First-principles data

- Au3I2ClBr6 [C2/m]: PBEsol cell volume per atom 30.4 Å³/atom
- TaTiCo6 [I4mm]: r2SCAN (remark: doubtful) total magnetic moment per atom 0.72 μB/atom
- SrSc2TiO6 [P4/mmm]: r2SCAN harmonic average of the effective mass of holes over crystal directions 0.777 m_e
- In2SnI4 [C2/m]: PBEsol cell length a 16.84 Å, lattice parameter b 4.490 Å, c 9.060 Å, calculated density 4.742 g/cm^3, average nearest-neighbor distance 3.188 Å, angle β between the conventional lattice vectors a and c 119.0 °
- ordered InSe0.25S0.75 [Cm]: LDA electron effective mass m* 0.09 m_e
- dicopper tin trisulfide [P-3m1]: PET-MAD-S 1.6 (machine-learned potential) frequency of the lowest Γ-point optical mode (negative values denote imaginary frequencies) -67.23 cm^-1
- Mn4HgO5 [I4/m], spin polarisation off: r2SCAN cell length a 6.832 Å, c 4.129 Å, calculated density 8.622 g/cm^3, average nearest-neighbor distance 1.975 Å
- K2ZrTaN6 [P4/mmm], ordered P4/mmm structure with 67% unlike-atom pairs: optB88-vdW (remark: doubtful: it includes the strain energy of another functional's geometry) total-energy difference E − E(ordered Fm-3m) 11.81 meV/atom